With HSE06, we obtain for (CNS3Br)(AsF6) (P-1) a calculated Eg (direct) of 1.57 eV and a calculated band gap in the presence of spin-orbit coupling of 1.44 eV.
Calculations on SmMn₂O₅ (Pbam) with HSE06 (remark: 4f levels left out) yield a calculated Eg (direct) of 3.13 eV.
Calculations on K₃Mo₂Br₉ (P6₃/m) with HSE06 yield a calculated Eg (direct) of 3.29 eV.
Calculations on CoPtF₆ (R3̄) with HSE06 yield a calculated Eg (direct) of 3.57 eV and a calculated band gap in the presence of spin-orbit coupling of 3.46 eV.
Calculations on RbPuMo₂O₈ (P3̄m1) with HSE06 yield a calculated Eg (direct) of 2.57 eV.
Calculations on Cs2TlIrCl6 (Fm-3m) with HSE06 yield a calculated Eg (direct) of 3.28 eV, a calculated band gap in the presence of spin-orbit coupling of 2.81 eV and a calculated minimum direct band gap with spin-orbit coupling of 2.91 eV.
With HSE06, we obtain for CsPd2F5 (Imma) a calculated Eg (direct) of 2.66 eV.
With HSE06, we obtain for NaCuZn₂Cl₆ (C2/c) a calculated Eg (direct) of 3.64 eV and a calculated band gap in the presence of spin-orbit coupling of 3.62 eV.
With GW (G0W0@r²SCAN), we obtain for Sb₂TeSe₂ (R3m) a calculated Eg (direct) of 0.61 eV, a Z(VBM) of 0.76, a quasiparticle weight at the conduction band minimum of 0.77, a calculated band gap in the presence of spin-orbit coupling of 0.28 eV and a calculated minimum direct band gap with spin-orbit coupling of 0.28 eV.
Calculations on KCuTiSeS₂ (P2₁/m) with HSE06 yield a calculated Eg (direct) of 0.61 eV, a calculated band gap in the presence of spin-orbit coupling of 0.52 eV and a calculated minimum direct band gap with spin-orbit coupling of 0.60 eV.
With HSE06, we obtain for C11H12N2O9 (P-1) a calculated Eg (direct) of 3.35 eV and a calculated band gap in the presence of spin-orbit coupling of 3.35 eV.
With GW (G0W0@r²SCAN), we obtain for SrMo₂O₅(SeO₃)₂ (P1̄) a calculated Eg (direct) of 4.70 eV, a Z(VBM) of 0.76, a quasiparticle weight at the conduction band minimum of 0.77, a calculated band gap in the presence of spin-orbit coupling of 4.61 eV and a calculated minimum direct band gap with spin-orbit coupling of 4.69 eV.